- LiCuAl₂O₄ (P-3m1): r2SCAN V/N 8.9 Å³/atom